## PdO2 (P-3m1), on the lattice of NiO2
LDA (VWN) results
calculated min. direct gap: 1.114 eV

## tetragonal actinium zinc vanadium nitride AcZn2VN4 (I-42m, tetragonal)
DFT-HSE06 results
calculated min. direct gap: 2.735 eV

## rhombohedral sodium lithium bismuth bromide NaLi2BiBr6 (R-3, rhombohedral), +2.25% biaxial strain in the (0001) plane, other dimensions held
HISS+SOC results
calculated min. direct gap: 3.588 eV

## orthorhombic GaAlBaPo4 (I222, orthorhombic)
HISS results
calculated min. direct gap: 1.727 eV

## orthorhombic Al2In3P4N (Imm2, orthorhombic)
DFT-HSE06 results
calculated min. direct gap: 1.410 eV

## SrO (P42/mnm), on the lattice of BaO
evGW0@r²SCAN results
calculated min. direct gap: 3.646 eV
experiment: unstrained SrO (NaCl structure, Fm-3m): smallest direct gap = 5.79 eV (2 K, at X)

## rhombohedral strontium molybdenum oxide SrMoO4 (R-3m, rhombohedral)
DFT-HSE06 results
calculated min. direct gap: 2.468 eV

## monoclinic PbZr2GeS6Se2 (Cm, monoclinic), at 1.5 GPa
PBEsol0 results
calculated min. direct gap: 1.826 eV

## tetragonal magnesium mercury telluride MgHgTe2 (P-4m2, tetragonal), +1% biaxial strain in the (001) plane, other dimensions held
mBJ results
calculated min. direct gap: 1.287 eV

## tetragonal GeSi2 (I41/amd, tetragonal), +2.4% biaxial strain in the (001) plane, other dimensions held
DFT-HSE06 results
calculated min. direct gap: 0.882 eV

## trigonal TiBaAs2O8 (P-3, trigonal)
DFT-r2SCAN results
calculated min. direct gap: 3.442 eV

## tetragonal Mg2SiGeAs4 (I-4, tetragonal)
DFT-r2SCAN results
calculated min. direct gap: 1.627 eV